{"formula": "trigonal yttrium oxyfluoride", "case": "point defect Re_Y", "xc": "r²SCAN with HSE06 band edges", "remark": "a charge may not be stable; the carriers may be the host's own; a further charge may be stable", "lowest stable charge state [e]": -4}
{"formula": "monoclinic As2Se3", "sg": "P21/c", "case": "Rh on As's site, on the 4e site with 3 Se neighbours at a mean 2.42 Å", "xc": "r²SCAN+rVV10 with HSE06 band edges", "remark": "a charge may not be stable; a further charge may be stable", "lowest stable charge state [e]": -4}